{"formula": "stack of 3 WSe2 monolayers arranged AbA, BcB, CaC from bottom to top", "case": "site order bottom to top, uppercase = anion, E_ext = D/ε0 along +z (up), fixed ions", "xc": "HSE06 on r2SCAN+rVV10 geometries", "remark": "not checked against measurements", "computed E_g at -2 V/nm [eV]": 1.626, "computed E_g at 0 V/nm [eV]": 1.771, "computed E_g at 2 V/nm [eV]": 1.490}
{"formula": "bilayer HfS2 (antiparallel, AbC AcB stacking)", "case": "site order bottom to top, uppercase = anion, E_ext = D/ε0 along +z (up), fixed ions", "xc": "HSE06 on r2SCAN+rVV10 geometries", "remark": "not checked against measurements", "computed E_g at -2 V/nm [eV]": 1.791, "computed E_g at 0 V/nm [eV]": 2.037, "computed E_g at 2 V/nm [eV]": 1.831}
{"formula": "parallel-stacked WS2-on-MoS2 heterobilayer in the AbA BcB configuration", "case": "site labels in bottom-up order, uppercase anions, strained to be commensurate, applied vertical displacement field given as D/ε0, D > 0 upward, clamped-ion approximation", "xc": "HSE06 on r2SCAN+rVV10 geometries", "remark": "not checked against measurements", "computed E_g at -2 V/nm [eV]": 1.735, "computed E_g at 0 V/nm [eV]": 1.592, "computed E_g at 2 V/nm [eV]": 1.419}
{"formula": "pair of identically oriented GaSe monolayers stacked as AbbA BccB", "case": "site order bottom to top, uppercase = anion, E_ext = D/ε0 along +z (up), fixed ions", "xc": "rev-vdW-DF2", "remark": "not checked against measurements", "computed E_g at -2 V/nm [eV]": 1.335, "computed E_g at -1 V/nm [eV]": 1.364, "computed E_g at -0.4 V/nm [eV]": 1.372, "computed E_g at 0 V/nm [eV]": 1.372, "computed E_g at 0.4 V/nm [eV]": 1.370, "computed E_g at 1 V/nm [eV]": 1.360}
{"formula": "an antiparallel bilayer of SnSe2 in AbC AcB stacking", "case": "sites lettered from the bottom, anions in capitals, in an applied vertical field D/ε0, positive upward, atoms held fixed", "xc": "DFT (LDA)", "remark": "not checked against measurements", "computed E_g at -2 V/nm [eV]": 0.460, "computed E_g at -1 V/nm [eV]": 0.480, "computed E_g at -0.4 V/nm [eV]": 0.490, "computed E_g at 0 V/nm [eV]": 0.495, "computed E_g at 0.4 V/nm [eV]": 0.500, "computed E_g at 1 V/nm [eV]": 0.505}
{"formula": "a CuInP2S6-type monolayer of CuInP2Se6 in its polar form", "case": "the polar form is taken with its dipole pointing up, in an applied vertical field D/ε0, positive upward, atoms held fixed", "xc": "HSE06 on r2SCAN+rVV10 geometries", "remark": "not checked against measurements", "computed E_g at -2 V/nm [eV]": 2.051, "computed E_g at 0 V/nm [eV]": 2.050, "computed E_g at 2 V/nm [eV]": 2.041}
{"formula": "few-layer InSe (3 layers, stacking order AbbA-BccB-CaaC)", "case": "site order bottom to top, uppercase = anion, E_ext = D/ε0 along +z (up), fixed ions", "xc": "DFT (LDA)", "remark": "not checked against measurements", "computed E_g at -2 V/nm [eV]": 0.757, "computed E_g at -1 V/nm [eV]": 0.793, "computed E_g at -0.4 V/nm [eV]": 0.805, "computed E_g at 0 V/nm [eV]": 0.808, "computed E_g at 0.4 V/nm [eV]": 0.808, "computed E_g at 1 V/nm [eV]": 0.801}
{"formula": "AbA-CaC-AbA polytype of 3-layer MoS2", "case": "site order bottom to top, uppercase = anion, E_ext = D/ε0 along +z (up), fixed ions", "xc": "HSE06 on r2SCAN+rVV10 geometries", "remark": "not checked against measurements", "computed E_g at -2 V/nm [eV]": 1.352, "computed E_g at 0 V/nm [eV]": 1.587, "computed E_g at 2 V/nm [eV]": 1.352}